OFR2 gives C12H10I2CdN2O4 (space group P-1) a mh* (harmonic average over directions) of 0.803 mₑ.
r2SCAN+D3(BJ) predicts that Zr2SSe3 (space group P-1) has a mh* (harmonic average over directions) of 0.312 mₑ.
rev-vdW-DF2 predicts that W2HfS5Te (space group Cm) (remark: doubtful: the gap is so narrow that the bands may be inverted) has a mh* (harmonic average over directions) of 1.843 mₑ.
rev-vdW-DF2 predicts that In3GaSe3S (space group R3m) (+3.6% [11-20]/[0001] shear strain) (remark: doubtful: the gap is so narrow that the bands may be inverted) has a mh* (harmonic average over directions) of 0.093 mₑ.